Simulation summary

Formula  Case  Theory  Result
RhCu₄Al₅  (110)-oriented film, about 9 Å thick ({310} on the underlying cubic axes), with Co for the outermost Cu  GGA-PBEsol  density of electronic states g(E) within roughly 0.2 eV on either side of the Fermi level 0.479 states/eV per atom; DOS spin polarization near EF -0.73 %
Cs₂Rh₂NiS₄  (110)-oriented film, about 8 Å thick (on the ordered crystal's own axes), with O for the outermost S  HSE06  density of electronic states g(E) within roughly 0.2 eV on either side of the Fermi level 0.155 states/eV per atom; DOS spin polarization near EF 20.91 %; highest spin moment of any atom 0.610 μ_B